| Formula | Symmetry | Method | Result |
|---|---|---|---|
| MgGeAs2 | I-42d | r2SCAN+rVV10 | hydrostatic piezoelectric coefficient 0.0 pC/N; largest piezoelectric shear coefficient 2.7 pC/N; largest coupling of a shear thickness vibration 0.2 % |
| Cd3SSe2 | Cc | r2SCAN | hydrostatic piezoelectric coefficient 0.1 pC/N; largest piezoelectric shear coefficient 8.99 pC/N; largest coupling of a shear thickness vibration 2.1 % |
| In2AlN3 | P63mc | r2SCAN | hydrostatic piezoelectric coefficient 0.8 pC/N; least principal strain coefficient in a field along the polar axis -2.9 pC/N; largest piezoelectric shear coefficient 7.8 pC/N; largest coupling of a shear thickness vibration 4.8 % |
| Cu2S2Se2SiZn | C2 | r2SCAN | hydrostatic piezoelectric coefficient 0.2 pC/N; least principal strain coefficient in a field along the polar axis -0.58 pC/N; largest piezoelectric shear coefficient 1.6 pC/N; largest coupling of a shear thickness vibration 0.1 % |
| Sm3AlS6 | Cmc21 | r2SCAN | hydrostatic piezoelectric coefficient 1.3 pC/N; least principal strain coefficient in a field along the polar axis -0.72 pC/N; largest piezoelectric shear coefficient 3.6 pC/N; largest coupling of a shear thickness vibration 0.3 % |
| Bi24Sb2O41 | P222 | r2SCAN | hydrostatic piezoelectric coefficient 0.0 pC/N; largest piezoelectric shear coefficient 49.3 pC/N; largest coupling of a shear thickness vibration 2.9 % |
| GeSe4Zn2 | I-42m | r2SCAN | hydrostatic piezoelectric coefficient 0.0 pC/N; largest piezoelectric shear coefficient 3.7 pC/N; largest coupling of a shear thickness vibration 0.2 % |
| Br6CuErLi2 | C2 | r2SCAN+rVV10 | hydrostatic piezoelectric coefficient 15.1 pC/N; least principal strain coefficient in a field along the polar axis -9.46 pC/N; largest piezoelectric shear coefficient 49.3 pC/N; largest coupling of a shear thickness vibration 16.6 % |
| Bi24O41P2 | P222 | r2SCAN | hydrostatic piezoelectric coefficient 0.0 pC/N; largest piezoelectric shear coefficient 41.0 pC/N; largest coupling of a shear thickness vibration 2.6 % |
| cubic SeZn | - | r2SCAN | hydrostatic piezoelectric coefficient 0.0 pC/N; largest piezoelectric shear coefficient 0.1 pC/N; largest coupling of a shear thickness vibration 0.0 % |
| wurtzite TeZn | - | r2SCAN+rVV10 | hydrostatic piezoelectric coefficient 0.7 pC/N; least principal strain coefficient in a field along the polar axis -0.2 pC/N; largest piezoelectric shear coefficient 0.9 pC/N; largest coupling of a shear thickness vibration 0.0 % |
| O3SbSc | R3m | r2SCAN | hydrostatic piezoelectric coefficient 9.4 pC/N; least principal strain coefficient in a field along the polar axis 2.4 pC/N; largest piezoelectric shear coefficient 50.8 pC/N; largest coupling of a shear thickness vibration 31.5 % |